Crystal	Space group	Theory	Remark	Result
ScCdCuS3	Cm	r2SCAN	doubtful	directionally averaged hole effective mass (harmonic mean) 1.604 m₀
NbKTe2	P63/mmc	BEEF-vdW	-	directionally averaged hole effective mass (harmonic mean) 0.753 m₀
SnGaAl3Sb2Te	Cm	LMBJ	-	directionally averaged hole effective mass (harmonic mean) 0.237 m₀
Na4KRb3S4	I4mm	PBEsol	-	directionally averaged hole effective mass (harmonic mean) 1.336 m₀; shear modulus (VRH average) 12.85 GPa; modulus of elasticity (Hill average) 32.82 GPa; maximum zone-centre phonon frequency ω_max of the modelled cell 233.3 cm-1; enthalpy of mixing ΔH_mix from the P4/nmm end members KNaS and RbNaS 1.990 meV per atom; VRH Poisson's ratio 0.277
ZnMg5Se2Te4	P3m1	PBEsol	-	directionally averaged hole effective mass (harmonic mean) 0.388 m₀; shear modulus (VRH average) 14.09 GPa; modulus of elasticity (Hill average) 37.94 GPa; elastic stiffness coefficient c11 64.08 GPa; elastic stiffness coefficient c12 31.01 GPa
GaLiNa2I4	I4/mmm	r2SCAN	-	directionally averaged hole effective mass (harmonic mean) 0.306 m₀; maximum zone-centre phonon frequency ω_max of the modelled cell 188.9 cm-1
Ag2SrBaP2	P-3m1	TASK	-	directionally averaged hole effective mass (harmonic mean) 0.157 m₀
Cd4Mg2S3Se3	Cm	r2SCAN	doubtful	directionally averaged hole effective mass (harmonic mean) 0.613 m₀